Calculated properties

Formula & Case & Method & Remark & Result \\
\hline
In-Ga-Zn oxide (amorphous, 2:1:1 metal atomic ratio) & In atom (bonded to 5 O and 1 H; to 5 O without the defect; 1.96 Å from the defect) at interstitial H (charge -1; as H on metal; nearest metals Zn at 1.7 Å, In at 2.0 Å, Ga at 2.7 Å, In at 3.2 Å and In at 3.3 Å) & r2SCAN meta-GGA & such values missed their lab check, which had only other elements; a learned potential made the glass; usually not the lowest form at this charge & C_Q(¹¹⁵In) -94 MHz; electric field gradient asymmetry parameter 0.65 \\
amorphous InGaZnO4 & In atom (bonded to 4 O and 1 H; to 5 O without the defect; 2.00 Å from the defect) at an O vacancy holding one H (charge +1; as H on metal; the missing O was bonded to 3 In and 1 Zn; nearest metals Zn at 1.8 Å, In at 2.1 Å, In at 2.4 Å, In at 2.5 Å and Ga at 3.6 Å) & r2SCAN meta-GGA & such values missed their lab check, which had only other elements; a learned potential made the glass; the sign means little, as η is near 1 & C_Q(¹¹⁵In) -250 MHz; electric field gradient asymmetry parameter 0.96 \\
In-Ga-Zn oxide (amorphous, 4:2:3 metal atomic ratio) & In atom (bonded to 5 O at 2.05 to 2.35 Å), defect-free, quenched sample 6 & LAK on r²SCAN geometries & such values missed their lab check, which had only other elements; a learned potential made the glass & C_Q(¹¹⁵In) -202 MHz \\
amorphous In-Ga oxide (In:Ga = 3:1) & In atom (bonded to 6 O; 3.09 Å from the defect) at interstitial H (charge -1; as a hydroxyl; nearest metals In at 2.4 Å, In at 2.5 Å, In at 2.6 Å, Ga at 2.9 Å and In at 2.9 Å) & LAK on r²SCAN geometries & such values missed their lab check, which had only other elements; a learned potential made the glass; it may ionize in a larger cell; metals trap two of the electrons, and in HSE06 such forms are almost never as stable as charge +1 & C_Q(¹¹⁵In) -433 MHz \\
amorphous In-Zn oxide (In:Zn = 1:2) & In atom (bonded to 6 O; 2.55 Å from the defect) at interstitial H (charge -1; as a hydroxyl; nearest metals Zn at 2.4 Å, Zn at 2.5 Å, In at 2.6 Å, In at 2.6 Å and In at 2.8 Å) & LAK on r²SCAN geometries & such values missed their lab check, which had only other elements; a learned potential made the glass; it may ionize in a larger cell; metals trap two of the electrons, and in HSE06 such forms are almost never as stable as charge +1; includes a lasting rearrangement of the glass & C_Q(¹¹⁵In) -137 MHz \\
amorphous In-Ga-Zn oxide (In:Ga:Zn = 4:1:1) & In atom (bonded to 5 O; 2.26 Å from the defect) at interstitial H (charge +1; as a hydroxyl; nearest metals In at 2.3 Å, In at 2.6 Å, Zn at 2.6 Å, In at 2.6 Å and In at 2.8 Å) & HSE06 on r²SCAN geometries & such values missed their lab check, which had only other elements; a learned potential made the glass; the sign means little, as η is near 1 & C_Q(¹¹⁵In) -202 MHz \\
amorphous In-Ga-Zn oxide (In:Ga:Zn = 10:1:1) & In atom (bonded to 6 O; 3.05 Å from the defect) at an O vacancy holding two H (charge 0; as two H on metals; the missing O was bonded to 4 In; nearest metals In at 2.1 Å, In at 2.2 Å, In at 2.3 Å, In at 2.3 Å and In at 3.4 Å) & HSE06 on r²SCAN geometries & such values missed their lab check, which had only other elements; a learned potential made the glass & C_Q(¹¹⁵In) 259 MHz \\
In-Ga-Zn oxide (amorphous, 1:1:4 metal atomic ratio) & In atom (bonded to 6 O at 2.09 to 2.41 Å), defect-free, quenched sample 2 & r²SCAN with semicore states & such values missed their lab check, which had only other elements; a learned potential made the glass & C_Q(¹¹⁵In) -130 MHz \\
In$_{2}$O$_{3}$ with an amorphous structure & In atom (neighbours O at 2.05, 2.11, 2.16 and 2.28 Å; H at 1.88 Å; nearest metal In at 3.10 Å; 1.88 Å from the defect) at an O vacancy holding one H (charge +1; as H on metal; the missing O was bonded to 4 In; nearest metals In at 2.2 Å, In at 2.2 Å, In at 2.4 Å, In at 2.6 Å and In at 3.6 Å) & HSE06 on r²SCAN geometries & such values missed their lab check, which had only other elements; a learned potential made the glass; includes a lasting rearrangement of the glass & C_Q(¹¹⁵In) -209 MHz; electric field gradient asymmetry parameter 0.46 \\
In-Ga-Zn oxide (amorphous, 1:2:1 metal atomic ratio) & In atom (bonded to 5 O at 2.08 to 2.20 Å), defect-free, quenched sample 3 & HSE06 on r²SCAN geometries & such values missed their lab check, which had only other elements; a learned potential made the glass; the sign means little, as η is near 1 & C_Q(¹¹⁵In) 178 MHz \\
amorphous indium zinc oxide with an atomic In:Zn ratio of 5:1 & In atom (bonded to 5 O at 2.07 to 2.27 Å) (the higher in coupling of 2 such), defect-free, quenched sample 2 & HSE06 on r²SCAN geometries & such values missed their lab check, which had only other elements; a learned potential made the glass & C_Q(¹¹⁵In) 291 MHz \\
amorphous In-Ga-Zn oxide (In:Ga:Zn = 2:2:1) & In atom (bonded to 5 O; 3.95 Å from the defect) at interstitial H (charge -1; as H on metal; nearest metals Zn at 1.8 Å, In at 1.8 Å, Ga at 2.5 Å, Ga at 3.1 Å and In at 3.2 Å) & LAK on r²SCAN geometries & such values missed their lab check, which had only other elements; a learned potential made the glass; usually not the lowest form at this charge & C_Q(¹¹⁵In) -237 MHz \\
amorphous indium zinc oxide with an atomic In:Zn ratio of 1:1 & In atom (bonded to 5 O; to 6 O without the defect; 2.53 Å from the defect) at an O vacancy holding two H (charge 0; as two H on metals; the missing O was bonded to 4 In; nearest metals In at 2.1 Å, In at 2.1 Å, In at 2.3 Å, In at 2.5 Å and In at 3.5 Å) & r2SCAN meta-GGA & such values missed their lab check, which had only other elements; a learned potential made the glass; includes a lasting rearrangement of the glass & C_Q(¹¹⁵In) -214 MHz; electric field gradient asymmetry parameter 0.84 \\
In-Ga-Zn oxide (amorphous, 2:3:1 metal atomic ratio) & In atom (with a share of the trapped electrons; neighbours O at 2.19, 2.21, 2.22 and 2.33 Å; nearest metal In at 3.25 Å; 2.2 Å from the defect) at an O vacancy (charge 0; the missing O was bonded to 2 In and 1 Ga; nearest metals In at 2.2 Å, In at 2.3 Å, Ga at 2.9 Å, In at 3.0 Å and Zn at 3.4 Å) & r2SCAN meta-GGA & such values missed their lab check, which had only other elements; a learned potential made the glass; it may ionize in a larger cell & C_Q(¹¹⁵In) 98 MHz; electric field gradient asymmetry parameter 0.41 \\
In-Ga-Zn oxide (amorphous, 5:1:6 metal atomic ratio) & In atom (bonded to 5 O; 3.85 Å from the defect) at interstitial H (charge -1; as a hydroxyl; nearest metals Zn at 2.1 Å, In at 2.4 Å, Zn at 2.5 Å, Zn at 2.6 Å and Zn at 2.9 Å) & r2SCAN meta-GGA & such values missed their lab check, which had only other elements; a learned potential made the glass; the structure isn't a minimum in HSE06; it may ionize in a larger cell; metals trap two of the electrons, and in HSE06 such forms are almost never as stable as charge +1; includes a lasting rearrangement of the glass & C_Q(¹¹⁵In) 107 MHz; electric field gradient asymmetry parameter 0.78 \\
amorphous indium gallium oxide with an atomic In:Ga ratio of 2:1 & In atom (bonded to 6 O at 2.09 to 2.34 Å), defect-free, quenched sample 1 & LAK on r²SCAN geometries & such values missed their lab check, which had only other elements; a learned potential made the glass & C_Q(¹¹⁵In) -149 MHz \\
amorphous indium gallium oxide with an atomic In:Ga ratio of 1:1 & In atom (bonded to 6 O at 2.03 to 2.36 Å), defect-free, quenched sample 2 & r²SCAN with semicore states & such values missed their lab check, which had only other elements; a learned potential made the glass; the sign means little, as η is near 1 & C_Q(¹¹⁵In) -271 MHz \\
amorphous In-Ga-Zn oxide (In:Ga:Zn = 3:1:2) & In atom (bonded to 4 O; to 6 O without the defect; 2.50 Å from the defect) at interstitial H (charge +1; as a hydroxyl; nearest metals In at 2.5 Å, Zn at 2.5 Å, Zn at 2.5 Å, Ga at 2.7 Å and Ga at 3.0 Å) & r2SCAN meta-GGA & such values missed their lab check, which had only other elements; a learned potential made the glass & C_Q(¹¹⁵In) 124 MHz; electric field gradient asymmetry parameter 0.66 \\
amorphous In-Ga oxide (In:Ga = 1:2) & In atom (bonded to 5 O at 2.06 to 2.23 Å), defect-free, quenched sample 1 & HSE06 on r²SCAN geometries & such values missed their lab check, which had only other elements; a learned potential made the glass & C_Q(¹¹⁵In) 279 MHz \\
In-Ga-Zn oxide (amorphous, 5:1:3 metal atomic ratio) & In atom (bonded to 4 O; to 5 O without the defect; 2.56 Å from the defect) at an O vacancy holding two H (charge 0; as two H on metals; the missing O was bonded to 3 In and 1 Zn; nearest metals In at 1.9 Å, In at 2.5 Å, In at 2.5 Å, Zn at 2.6 Å and In at 3.6 Å) & HSE06 on r²SCAN geometries & such values missed their lab check, which had only other elements; a learned potential made the glass & C_Q(¹¹⁵In) -316 MHz \\
In-Ga-Zn oxide (amorphous, 3:1:1 metal atomic ratio) & In atom (bonded to 6 O; to 5 O without the defect; 2.94 Å from the defect) at interstitial H (charge +1; as a hydroxyl; nearest metals In at 2.5 Å, In at 2.8 Å, In at 2.9 Å, In at 3.1 Å and In at 3.1 Å) & HSE06 on r²SCAN geometries & such values missed their lab check, which had only other elements; a learned potential made the glass & C_Q(¹¹⁵In) -374 MHz \\